Calculated properties

compound, symmetry, system, theory, remark, result
Au1 Hf1 In1 (001) surface, Cmcm, 8.4 Å film, rev-vdW-DF2, -, workfunction 4.1 eV
C6 Ta4 Ti1 W1, P3m1, "niobium incorporated on the tantalum sublattice (NbTa) (site 2 of 4), 1 in 16", HSE06, doubtful: it includes the strain energy of another functional's geometry, substitutional energy -0.1 eV
Ru3 Si2 Ta1, P4/mmm, -, PET-OMat-S (machine-learned potential), -, formation energy -0.5 eV per atom
NaAlSe2, C2/m, "neutral Se vacancy (3-fold site), 32-atom cell", HSE06, -, maximum displacement of a host atom from its unrelaxed position 0.319 Å